Simulation summary

crystal & space group & system & theory & result \\
\hline
Pt2YSi2 & P4/nmm, no. 129 & neutral Pt-on-Si antisite defect (5-fold site), 30-atom supercell, referenced to the pure elements & r²SCAN & E_form 1.64 eV \\
CoNiCu2 & Pmmm & (110) surface, 4.1 Å film & PBEsol & E_surf 1.89 J/m^2 \\